Calculated properties

Compound	Space group	Case	Theory	Result	measured
ZrReS4	P-6m2	-	PBE+D3(BJ)	density ρ 5.830 g/cm^3; average distance from each atom to its closest neighbor 2.474 Å; a-axis length 3.373 Å; length of lattice vector c 11.73 Å; average Zr-site bond length (6 nearest neighbors) 2.532 Å	-
tellurium	Pm-3m, #221	R-3m before relaxation	rVV10	density ρ 6.257 g/cm^3; average distance from each atom to its closest neighbor 3.235 Å; a-axis length 3.235 Å; minimum nearest-neighbour distance for Te 3.235 Å	Te (hexagonal (trigonal symmetry), P3121): density 6.24 g/cm³ (298 K)
alumina	R3m, #160	7.5 GPa	DFT-PBEsol	density ρ 3.839 g/cm^3; average distance from each atom to its closest neighbor 1.847 Å; minimum nearest-neighbour distance for Al 1.726 Å	Al2O3 (phase not stated) at ambient pressure: density 4 g/cm³ (fibre)
CLLC	P4/mmm, #123	P4/mmm ordered phase, 67% dissimilar pairs	DFT-PBE	density ρ 3.178 g/cm^3; average distance from each atom to its closest neighbor 2.921 Å	Cs2LiLaCl6 (elpasolite, Fm-3m): density 3.3 g/cm³ (single crystal, Ce-doped)
HfVAsP	Imm2, #44	-	DFT-PBE	density ρ 8.244 g/cm^3; average distance from each atom to its closest neighbor 2.533 Å; a-axis length 3.299 Å; unit-cell edge length b 3.445 Å; length of lattice vector c 11.88 Å; average Hf-site bond length (6 nearest neighbors) 2.672 Å	-
MgCu4O5	R-3m, #166	-	DFT-PBE	density ρ 6.194 g/cm^3; average distance from each atom to its closest neighbor 2.118 Å; a-axis length 3.014 Å; length of lattice vector c 36.66 Å; average Cu-site bond length (6 nearest neighbors) 2.132 Å	-
Ti3P-type Nb3Si	P42/n	-	DFT-r2SCAN	density ρ 7.485 g/cm^3; average distance from each atom to its closest neighbor 2.589 Å; a-axis length 10.23 Å; length of lattice vector c 5.206 Å; average distance from the Nb site to its first coordination shell 2.981 Å	density 7.53 g/cm³ (Ti3P type), a = 10.23, c = 5.19 Å (Ti3P type)
Mn2OS	P-4m2	-	DFT-PBEsol	density ρ 4.482 g/cm^3; average distance from each atom to its closest neighbor 2.047 Å; a-axis length 3.569 Å; length of lattice vector c 4.593 Å; average S-site bond length (4 nearest neighbors) 2.339 Å	-
PbNbCSn	P3m1, #156	-	rev-vdW-DF2	density ρ 8.157 g/cm^3; average distance from each atom to its closest neighbor 2.439 Å; a-axis length 3.433 Å; length of lattice vector c 25.78 Å; average distance from the Nb site to its first coordination shell 2.050 Å	-
Ge6SSe5	P2/m, #10	-	DFT-PBE	density ρ 5.361 g/cm^3; average distance from each atom to its closest neighbor 2.796 Å; a-axis length 6.890 Å; unit-cell edge length b 3.980 Å; length of lattice vector c 9.744 Å; conventional unit cell angle β 90.00 degrees	-
PbTa3C2Ge2	Cmm2, #35	-	DFT-r2SCAN	density ρ 9.569 g/cm^3; average distance from each atom to its closest neighbor 2.257 Å; a-axis length 6.401 Å; unit-cell edge length b 8.728 Å; length of lattice vector c 5.711 Å; average Ta-site bond length (2 nearest neighbors) 2.027 Å	-
BaCdF4	P4/mmm	-	DFT-PBE	density ρ 5.354 g/cm^3; average distance from each atom to its closest neighbor 2.483 Å; a-axis length 4.112 Å; length of lattice vector c 5.974 Å; average Cd-site bond length (8 nearest neighbors) 2.453 Å	-
Al12P6As3BiSb2	P1, #1	-	DFT-PBEsol	density ρ 3.536 g/cm^3; average distance from each atom to its closest neighbor 2.421 Å; a-axis length 8.074 Å; unit-cell edge length b 9.016 Å; length of lattice vector c 9.027 Å; average Al-site bond length (4 nearest neighbors) 2.475 Å	-
stishovite (SiO2)	P42/mnm	-	DFT (LDA)	density ρ 4.372 g/cm^3; average distance from each atom to its closest neighbor 1.750 Å; a-axis length 4.146 Å; length of lattice vector c 2.656 Å; minimum nearest-neighbour distance for Si 1.750 Å	density 4.28 g/cm³ (stishovite, ambient conditions), a = 4.18, c = 2.65 Å (stishovite, 298 K)
AuSn	P3m1, #156	-	DFT-PBE	density ρ 10.40 g/cm^3; average distance from each atom to its closest neighbor 2.892 Å; a-axis length 4.279 Å; length of lattice vector c 19.06 Å; average distance from the Sn site to its first coordination shell 3.129 Å	AuSn (P63/mmc): density 11.833 g/cm³ (287.8 K, specific gravity of alloy at this composition)
rutile tin dioxide	P42/mnm, #136	-	DFT-PBEsol	density ρ 6.885 g/cm^3; average distance from each atom to its closest neighbor 2.062 Å; a-axis length 4.762 Å; length of lattice vector c 3.206 Å; average Sn-site bond length (6 nearest neighbors) 2.065 Å	density 7 g/cm³ (cassiterite, synthetic), a = 4.734, c = 3.185 Å (rutile)
Al3GaO6	R3, #146	-	DFT-PBE	density ρ 4.526 g/cm^3; average distance from each atom to its closest neighbor 1.886 Å; a-axis length 4.867 Å; length of lattice vector c 13.23 Å; average Al-site bond length (6 nearest neighbors) 1.934 Å	-
β-AgMgSb	-	-	DFT-PBE	density ρ 6.161 g/cm^3; average distance from each atom to its closest neighbor 2.929 Å; a-axis length 4.456 Å; length of lattice vector c 6.895 Å; average Ag-site bond length (9 nearest neighbors) 3.048 Å	-
strontium titanate	R3m, #160	-	DFT-PBE	density ρ 4.939 g/cm^3; average distance from each atom to its closest neighbor 2.058 Å; a-axis length 5.581 Å; length of lattice vector c 6.860 Å; average Sr-site bond length (12 nearest neighbors) 2.796 Å	SrTiO3 (Pm-3m): density 5.1 g/cm³
Sn3SiS8	Pmmm, #47	-	DFT-PBE	density ρ 3.881 g/cm^3; average distance from each atom to its closest neighbor 2.471 Å; a-axis length 3.680 Å; unit-cell edge length b 8.582 Å; length of lattice vector c 8.681 Å; average distance from the S site to its first coordination shell 2.577 Å	-
Mg2BiSbN4	I-4m2, #119	-	DFT-PBEsol	density ρ 7.305 g/cm^3; average distance from each atom to its closest neighbor 2.286 Å; a-axis length 4.589 Å; length of lattice vector c 9.401 Å; average Sb-site bond length (6 nearest neighbors) 2.297 Å	-
MgAgZn2	Fm-3m, #225	-	DFT-PBEsol	density ρ 6.914 g/cm^3; average distance from each atom to its closest neighbor 2.737 Å; a-axis length 6.321 Å; average Ag-site bond length (8 nearest neighbors) 2.737 Å	-
BAlNSb	Pmm2, #25	-	DFT-PBE	density ρ 4.851 g/cm^3; average distance from each atom to its closest neighbor 1.902 Å; a-axis length 2.776 Å; unit-cell edge length b 3.810 Å; length of lattice vector c 5.617 Å; average N-site bond length (2 nearest neighbors) 1.571 Å	-
Mg2BiCl	R3m, #160	-	DFT-PBEsol	density ρ 4.617 g/cm^3; average distance from each atom to its closest neighbor 2.648 Å; a-axis length 4.862 Å; length of lattice vector c 15.44 Å; average Bi-site bond length (4 nearest neighbors) 2.849 Å	-
VW7N8	P3m1, #156	-	DFT-PBEsol	density ρ 15.32 g/cm^3; average distance from each atom to its closest neighbor 2.133 Å; a-axis length 5.652 Å; length of lattice vector c 5.682 Å; average W-site bond length (6 nearest neighbors) 2.169 Å	-
VHf2Se6	P-3m1	-	rev-vdW-DF2	density ρ 7.026 g/cm^3; average distance from each atom to its closest neighbor 2.621 Å; a-axis length 3.645 Å; length of lattice vector c 18.12 Å; average Hf-site bond length (6 nearest neighbors) 2.656 Å	-
HfMoC2	P4/mmm, #123	-	DFT-PBEsol	density ρ 11.19 g/cm^3; average distance from each atom to its closest neighbor 2.218 Å; a-axis length 3.160 Å; length of lattice vector c 4.436 Å; average Hf-site bond length (6 nearest neighbors) 2.229 Å	-
Sn2CdO3	Cmme, #67	-	rev-vdW-DF2	density ρ 6.232 g/cm^3; average distance from each atom to its closest neighbor 2.201 Å; a-axis length 5.515 Å; unit-cell edge length b 16.64 Å; length of lattice vector c 4.620 Å; average Cd-site bond length (4 nearest neighbors) 2.264 Å	-
SrZnNF	P4/nmm, #129	-	DFT-PBEsol	density ρ 5.545 g/cm^3; average distance from each atom to its closest neighbor 2.268 Å; a-axis length 3.655 Å; length of lattice vector c 8.342 Å; average N-site bond length (4 nearest neighbors) 2.144 Å	-
defect chalcopyrite zinc thiogallate	I-4, #82	-	DFT-PBEsol	density ρ 3.880 g/cm^3; a-axis length 5.255 Å; length of lattice vector c 10.32 Å; average S-site bond length (3 nearest neighbors) 2.299 Å	density 3.8 g/cm³ (defect chalcopyrite, structure uncertain), a = 5.274, c = 10.44 Å (defect chalcopyrite, 298 K, structure assignment uncertain)
VSeS	P-6m2, #187	-	PBE+D3(BJ)	density ρ 5.017 g/cm^3; average distance from each atom to its closest neighbor 2.396 Å; a-axis length 3.211 Å; length of lattice vector c 24.02 Å; average V-site bond length (6 nearest neighbors) 2.409 Å	-
CoPtMnNi	P4mm, #99	-	DFT-PBE	density ρ 12.14 g/cm^3; average distance from each atom to its closest neighbor 2.487 Å; a-axis length 2.912 Å; length of lattice vector c 5.929 Å; average Mn-site bond length (12 nearest neighbors) 2.605 Å	-